DFT results

Crystal  Symmetry  Case  Theory  Result
SnSiSSe3  No. 156  same cell size and shape as SnGeSSe3  HSE06+D3(BJ)  computed Eg^dir 1.771 eV
PdPtIn2  No. 225  -  DFT (r2SCAN)  computed bandgap energy 0.00 eV